r²SCAN+rVV10 gives CoRu₃Si₈ (Pmmm) an average DOS within approximately ±0.4 eV of the Fermi level of 0.349 states/eV per atom.

PBEsol predicts that PtNi₅ (Cmmm) (spins alternating (100) planes) (remark: doubtful: the run may have ended in a false, metastable or unconverged electronic or spin state) has an average DOS within approximately ±0.4 eV of the Fermi level of 1.940 states/eV per atom and a largest atomic spin magnetic moment of 0.469 μ_B.

PBEsol+SOC gives HfNb₂TiSi₈ (Amm2) an average DOS within approximately ±0.4 eV of the Fermi level of 0.409 states/eV per atom.

LDA gives In₅Bi₃ (I4/mcm) (-3% uniaxial strain along [110]) an average DOS within approximately ±0.4 eV of the Fermi level of 0.493 states/eV per atom and a stress along the uniaxial loading direction (positive for tension) of -0.958 GPa.

PBE gives Co₂CrFe₃O₈ (R3̄m) (-1.5% biaxial strain in the (0001) plane) an average DOS within approximately ±0.4 eV of the Fermi level of 0.711 states/eV per atom, a spin polarisation of the electronic states near the Fermi level of -4.06 %, a largest atomic spin magnetic moment of 3.413 μ_B, a total energy per atom referenced to zero strain of 3.943 meV atom⁻¹ and an avg. in-plane stress (+ = tension) of -3.845 GPa.

PBE gives Hf₄Co₇Ge₆ (Im3̄m) an average DOS within approximately ±0.4 eV of the Fermi level of 0.459 states/eV per atom.

r2SCAN gives LiLaBi₂O₇ (I4̄m2) (+1.8% shear strain between [100] and [001]) (remark: doubtful) an average DOS within approximately ±0.4 eV of the Fermi level of 0.078 states/eV per atom.

SCAN predicts that Ta6NbC7 (R-3m) (+2% biaxial strain in the (0001) plane) has an average DOS within approximately ±0.4 eV of the Fermi level of 0.310 states/eV per atom, a total energy per atom referenced to zero strain of 17.31 meV atom⁻¹ and an avg. in-plane stress (+ = tension) of 12.34 GPa.